orthorhombic lanthanum scandium sulfide LaSc4S6 (#63) was studied in DFT (r2SCAN), where its CIELAB lightness L* equals 40, its a* value equals 22, its yellowness (b*) equals -11 and its C* (CIELAB color) equals 25. tetragonal yttrium platinum phosphide Y2Pt4P3 (#119) was studied in DFT (r2SCAN), where its CIELAB lightness L* equals 71, its a* value equals 2, its yellowness (b*) equals -1 and its C* (CIELAB color) equals 2. Within DFT (r2SCAN), Sc3AgN (I4/mcm) is found to have a CIELAB lightness L* of 71, an a* value of -1, a yellowness (b*) of 3 and a C* (CIELAB color) of 3. tetragonal intermetallic ZnGaAl (#107) was studied in DFT (r2SCAN), where its CIELAB lightness L* equals 95, its a* value equals -1, its yellowness (b*) equals -1 and its C* (CIELAB color) equals 2. Within DFT (r2SCAN), NpMn2 (Fd-3m) is found to have a CIELAB lightness L* of 84, an a* value of 5, a yellowness (b*) of 9 and a C* (CIELAB color) of 10. tetragonal scandium iridium boride ScIr4B4 (#137) was studied in DFT (r2SCAN), where its CIELAB lightness L* equals 77, its a* value equals 0.00, its yellowness (b*) equals -2 and its C* (CIELAB color) equals 2. Within DFT (r2SCAN), tetragonal nickel gallium boride Ni7GaB2 (#139) is found to have a CIELAB lightness L* of 81, an a* value of 0.00, a yellowness (b*) of 3 and a C* (CIELAB color) of 3. Within DFT (r2SCAN), rhombohedral intermetallic CoIr2Zn (#160) is found to have a CIELAB lightness L* of 84, an a* value of -1, a yellowness (b*) of 2 and a C* (CIELAB color) of 2.